First-principles data

Task: estimate the r2SCAN on HSE06 geometries result for Cu in an interstitial position neighboring a substitutional Sn impurity at the Hf site in monoclinic HfO2 (charge +2, spin 1/2, about C1 symmetry, nucleus: O with 1 Cu at 1.90 Å and 3 Hf at 2.13 to 2.20 Å, 1.9 Å from the atom with the most spin) (remark: in a test radical the isotropic part was over 25% off the all-electron value).
Answer: ¹⁷O isotropic hyperfine coupling constant -35.4 MHz and axial component of the ¹⁷O hyperfine tensor, (A∥ − A_iso)/2 -18.1 MHz